crystal; system; method; isotropic hyperfine interaction with the oxygen-17 nucleus [MHz]; A_dip(¹⁷O) (A∥ = A_iso + 2A_dip) [MHz]; ¹⁷O NQCC [MHz]; N↑ − N↓ in the atom's Voronoi cell [electrons]
m-HfO₂; Os on the Hf site, charge -1, spin 1/2, about C1 symmetry, nucleus: O with 3 Hf at 2.07 to 2.12 Å, 2.69 Å from the atom with the most spin; DD-PBE0 on HSE06 geometries; -33.5; -7.23; 1.40; 0.052